Computed values

formula & case & functional & remark & ΔETS relative to the clean surface (gas-phase reference for both) [eV] \\
\hline
elementary step Mo(CH2CHCHCH2)(CH2CHCCH2)* → Mo(CH2CHCHCH2)* + CH2CHCCH2* on Mo(110) at an O precoverage of 8.0 nm⁻² & 1.12 nm² cell & r2SCAN+rVV10//rev-vdW-DF2 & the same calculation in rev-vdW-DF2 missed its lab check on clean surfaces' barriers; the layer rearranges into a higher form than its reference, and a lower one may exist; the clean surface was searched harder than the layer; DFT didn't follow the whole path; it binds differently on the clean surface & 2.77 \\
the reaction Ir(EtCp)(chd)* → Ir(cyclo[C(CHCH3)CHCHCHCH])(chd)* + H* on Ir(211) precovered with 7.7 CO per nm² & 1.82 nm² cell, chd: 1,3-cyclohexadiene & rev-vdW-DF2 & this method missed its lab check on clean surfaces' barriers; the barrier may be far too high, as the path may not begin at the reactant's lowest pose; the clean surface's value is doubtful; it binds differently on the clean surface & 3.71 \\
the reaction Ru(CH3)Cp(CO)2* → Ru(CH3)(CO)2* + (Cp)* on Ru(0001) precovered with 10.1 H per nm² & 1.59 nm² cell & optB88-vdW//rev-vdW-DF2 & the same calculation in rev-vdW-DF2 missed its lab check on clean surfaces' barriers; the search may have missed a lower arrangement of the layer; DFT didn't follow the whole path; the clean surface's value is doubtful; it binds differently on the clean surface & 0.36 \\
surface reaction NH3(ads) + F(ads) → NH2(ads) + HF(ads) on Rh(111) bearing 11.9 preadsorbed F per nm² & 1.01 nm² cell & optB88-vdW//rev-vdW-DF2 & the same calculation in rev-vdW-DF2 missed its lab check on clean surfaces' barriers; the barrier may be too high, as the path starts above the reactants' lowest state; the saddle has no imaginary mode on a rigid slab; it binds differently on the clean surface & 0.99 \\